Formula, System, Functional, Remark, Desorption energy (E_des) of the etch product [eV]
bare NiO(100), "reaction Ni(Me2amd)2* + 2 H* (on O) → Ni vacancy holding 2 H + Ni(Me2amd)2(g) (Me2amd = N,N'-dimethylacetamidinate) at a top Ni atom (originally bonded to 5 O), 1.38 nm² cell", r2SCAN+rVV10, not checked against measurements; crowded by its periodic images, 3.49